Computed values

Mo(CO)6 on amorphous InGaZnO4 with 6.9 OH/nm², molecular adsorption, coverage 0.86 nm⁻² by ωB97M-V//r2SCAN+rVV10 (remark: not checked against measurements; one small patch, and a learned potential made the glass; the surface is metastable, as it has a lower form) => E_ads (negative for stable adsorption) -0.73 eV